ZnFe8 (space group I4/mmm) by r2SCAN+rVV10 -> DOS near E_F (about ±0.2 eV) 0.626 states/eV per atom, DOS spin polarization near E_F -50.48 %, max. atomic spin moment m_s 2.806 Bohr magnetons